{"formula": "Sn3Pd2Au6Sb", "sg": "Pmm2, No. 25", "case": "lattice parameters set to Ni6Pd2Sn3Sb values", "xc": "DFT-HSE06", "density of states within about 0.4 eV of the Fermi level [states/eV per atom]": 0.294}
{"formula": "Al2In4N3Sb3", "sg": "P3m1, No. 156", "xc": "DFT (LDA)", "density of states within about 0.4 eV of the Fermi level [states/eV per atom]": 0.321}
{"formula": "W2NbTa3C3", "sg": "P3m1, No. 156", "case": "P3m1 ordering, 12% unlike pairs", "xc": "DFT-PBEsol", "density of states within about 0.4 eV of the Fermi level [states/eV per atom]": 0.348, "shear modulus (Hill average) [GPa]": 155.8, "Young's modulus (Hill average) [GPa]": 395.2, "elastic constant C11 [GPa]": 510.6, "elastic constant C12 [GPa]": 157.8, "elastic constant C13 [GPa]": 172.3}
{"formula": "MoNbSi", "sg": "Pnma, No. 62", "xc": "OFR2", "density of states within about 0.4 eV of the Fermi level [states/eV per atom]": 0.677}
{"formula": "ScY5Sb6", "sg": "C2/m, No. 12", "case": "-1.5% equibiaxial strain in (001)", "xc": "DFT-r2SCAN", "density of states within about 0.4 eV of the Fermi level [states/eV per atom]": 0.131, "energy relative to the unstrained cell [meV/atom]": 4.550, "mean in-plane stress, positive in tension [GPa]": -1.666}
{"formula": "NbPt3S4Se4", "sg": "P3m1", "case": "at 1 GPa", "xc": "rev-vdW-DF2", "density of states within about 0.4 eV of the Fermi level [states/eV per atom]": 0.329}
{"formula": "W5Nb2Ta", "sg": "Cmmm, No. 65", "xc": "DFT-r2SCAN", "density of states within about 0.4 eV of the Fermi level [states/eV per atom]": 0.518, "energy relative to the I4/mmm order [meV/atom]": -6.904}
{"formula": "Nb2Co2GeGa", "sg": "Pmc2_1, No. 26", "xc": "DFT-r2SCAN", "density of states within about 0.4 eV of the Fermi level [states/eV per atom]": 0.650}
{"formula": "TaMoWReSe8", "sg": "Pmm2", "xc": "r²SCAN+D3(BJ)", "density of states within about 0.4 eV of the Fermi level [states/eV per atom]": 0.394}
{"formula": "Co4Nb3Ge4", "sg": "Immm, No. 71", "case": "lattice parameters set to Hf3Co4Ge4 values", "xc": "DFT-PBEsol", "density of states within about 0.4 eV of the Fermi level [states/eV per atom]": 0.759, "shear modulus (Hill average) [GPa]": 81.11, "Young's modulus (Hill average) [GPa]": 209.4, "Poisson's ratio (Hill average)": 0.291, "longitudinal speed of sound in a polycrystal [km/s]": 5.685, "transverse speed of sound in a polycrystal [km/s]": 3.088}
{"formula": "Co4MnTe6", "sg": "R-3, No. 148", "xc": "GAM", "remark": "not the ground state", "density of states within about 0.4 eV of the Fermi level [states/eV per atom]": 0.789, "spin polarisation near the Fermi level [%]": -11.78, "largest spin moment on one atom [μB]": 3.314}
{"formula": "Ni3Au4", "sg": "I4/mmm", "case": "spins ferromagnetic", "xc": "DFT-PBEsol", "density of states within about 0.4 eV of the Fermi level [states/eV per atom]": 1.152, "spin polarisation near the Fermi level [%]": -27.37, "largest spin moment on one atom [μB]": 0.486}
{"formula": "Pt3CoNb4Si4", "sg": "Pm, No. 6", "case": "lattice parameters set to Nb4CoPt3Ge4 values", "xc": "DFT-PBEsol", "density of states within about 0.4 eV of the Fermi level [states/eV per atom]": 0.620}
{"formula": "V2TaNbO8", "sg": "Cmm2", "case": "spins ferromagnetic", "xc": "DFT (LDA)", "density of states within about 0.4 eV of the Fermi level [states/eV per atom]": 0.440, "spin polarisation near the Fermi level [%]": 88.27, "largest spin moment on one atom [μB]": 1.388}
{"formula": "Sr4Ir4Ga2SiGe", "sg": "I4mm", "case": "+2.4% uniaxial strain along [100], other dimensions held", "xc": "DFT-PBEsol", "density of states within about 0.4 eV of the Fermi level [states/eV per atom]": 0.479, "energy relative to the unstrained cell [meV/atom]": 6.401, "uniaxial stress, positive in tension [GPa]": 3.751}
{"formula": "PtCu3RuTa", "sg": "Cm, No. 8", "case": "Cm ordering, 33% unlike pairs", "xc": "DFT-HSE06", "density of states within about 0.4 eV of the Fermi level [states/eV per atom]": 0.447}
{"formula": "Mo3VB4", "sg": "P-1, No. 2", "xc": "r²SCAN-L", "density of states within about 0.4 eV of the Fermi level [states/eV per atom]": 0.516}
{"formula": "NbMo3Se7Te", "sg": "P3m1", "case": "+1% biaxial strain in the (0001) plane", "xc": "GFN1-xTB (tight binding)", "remark": "doubtful: the average over energy may be far from the value at the Fermi level itself, and can even change the other way", "density of states within about 0.4 eV of the Fermi level [states/eV per atom]": 0.353}
{"formula": "AgCuLa2Sr2O8", "sg": "Amm2, No. 38", "xc": "DFT-r2SCAN", "density of states within about 0.4 eV of the Fermi level [states/eV per atom]": 0.226}
{"formula": "Ti6C2O", "sg": "P4_2/mnm, No. 136", "xc": "DFT (LDA)", "density of states within about 0.4 eV of the Fermi level [states/eV per atom]": 0.597}
{"formula": "CuMn7O8", "sg": "P4/mmm, No. 123", "xc": "DFT-PBEsol", "remark": "not the ground state", "density of states within about 0.4 eV of the Fermi level [states/eV per atom]": 0.473, "spin polarisation near the Fermi level [%]": 22.31, "shear modulus (Hill average) [GPa]": 30.35, "Young's modulus (Hill average) [GPa]": 83.19, "elastic constant C11 [GPa]": 180.4, "elastic constant C12 [GPa]": 125.2}
{"formula": "Au2U", "sg": "Cmmm, No. 65", "case": "+2% equibiaxial strain in (001)", "xc": "DFT (LDA)", "density of states within about 0.4 eV of the Fermi level [states/eV per atom]": 1.657, "energy relative to the unstrained cell [meV/atom]": 14.88, "mean in-plane stress, positive in tension [GPa]": 6.093}
{"formula": "C4N5S3", "sg": "P-1, No. 2", "case": "+1% equibiaxial strain in (100)", "xc": "DFT-r2SCAN", "density of states within about 0.4 eV of the Fermi level [states/eV per atom]": 0.180}
{"formula": "Fe6C3N2", "sg": "R-3m", "case": "at 2 GPa", "xc": "AM05", "density of states within about 0.4 eV of the Fermi level [states/eV per atom]": 0.860}